According to CCSD(T)//PBE0-D3(BJ), the gas-phase reaction GaH2Me → GaH + CH4 (remark: not checked against measurements) has a Δ‡H at 298 K (one step) of 260.6 kJ/mol.

At the PBE0-D3(BJ)//ωB97X-D3(BJ) level, the gas-phase abstraction TaF5 + SiH3 → TaF4 + SiH3F (remark: the same calculation in ωB97M-V missed its lab check on activation energies; strong spin-orbit coupling is left out) shows a ΔH‡(298 K) relative to separated reactants on the doublet surface of 3.3 kJ/mol.

At the ωB97M-V//ωB97X-D3(BJ) level, the gas-phase reaction RuO4 + HOSiH2OSiH2OH → RuO3(OSiH2OSiH2OH)(OH) (path: proton relay through the neighboring OH; second reactant: a molecular model of a pair of neighbouring silanols; surface modeled: silica) (remark: not checked against measurements; the direct proton transfer may be lower) shows an enthalpic barrier at 298 K from infinitely separated reactants along the singlet reaction path of 126.3 kJ/mol.

According to PW6B95-D3(BJ)//ωB97X-D3(BJ), the gas-phase oxidative addition Ir(acac)(CO)2 + HCl → IrH(acac)Cl(CO)2 (acac: acetylacetonate) (remark: the same calculation in ωB97M-V missed its lab check on activation energies) has an enthalpic barrier at 298 K from infinitely separated reactants along the singlet reaction path of 80.9 kJ/mol.

At the PW6B95-D3(BJ)//ωB97X-D3(BJ) level, the gas-phase addition pathway from VOCl3 + H2 to VH(OH)Cl3 (remark: not checked against measurements) shows an enthalpic barrier at 298 K from infinitely separated reactants along the singlet reaction path of 193.2 kJ/mol.

According to ωB97M-V//ωB97X-D3(BJ), the gas-phase oxidative addition IrCp(CO) + NH3 → IrH(NH2)Cp(CO) (remark: this method missed its lab check on activation energies; strong spin-orbit coupling is left out) has an enthalpic barrier at 298 K from infinitely separated reactants along the singlet reaction path of -45.1 kJ/mol.

At the ωB97M-V//ωB97X-D3(BJ) level, the gas-phase reaction Al(CH3)3 + SiF(OH)(OSiH3)2 → Al(OSiF(OSiH3)2)(CH3)2 + CH4 (second reactant: a molecular model of a silanol beside a fluoride; surface modeled: silica) (remark: not checked against measurements) shows an enthalpic barrier at 298 K from infinitely separated reactants along the singlet reaction path of -28.4 kJ/mol.

At the ωB97M(2)//PBE0-D3(BJ) level, the gas-phase reaction Si(OtBu)4 + H2O → Si(OH)(OtBu)3 + tBuOH (remark: not checked against measurements; the barrier from the reactants' complex may be much higher) shows a one-step activation enthalpy at 298 K relative to the separated reactants of 129.9 kJ/mol.

According to ωB97M-V//ωB97X-D3(BJ), the gas-phase reaction RuOF4 + SiH3N(CH3)2 → RuO(N(CH3)2)F3 + SiH3F (remark: not checked against measurements) has an enthalpic barrier at 298 K from infinitely separated reactants along the singlet reaction path of -99.7 kJ/mol.

According to ωB97M(2)//PBE0-D3(BJ), the gas-phase reaction SiH(NMe2)3 + NH3 → SiH(NH2)(NMe2)2 + HNMe2 (remark: not checked against measurements; the barrier from the reactants' complex may be much higher) has a one-step activation enthalpy at 298 K relative to the separated reactants of 110.4 kJ/mol.

According to PW6B95-D3(BJ)//ωB97X-D3(BJ), the gas-phase reaction Hf(CH3)2Cp2 + SiH3NHSiH3 → Hf(N(SiH3)2)(CH3)Cp2 + CH4 (second reactant: a molecular model of an imide bridge; surface modeled: silicon nitride) (remark: not checked against measurements) has an enthalpic barrier at 298 K from infinitely separated reactants along the singlet reaction path of 39.5 kJ/mol.

At the PBE0-D3(BJ) level, the gas-phase reaction Si(NEtMe)4 → Si(NHMe)(NEtMe)3 + C2H4 (remark: not checked against measurements) shows a Δ‡H at 298 K (one step) of 282.3 kJ/mol and an entropy of activation at 298 K and 1 bar (one step) of -8 J/(mol K).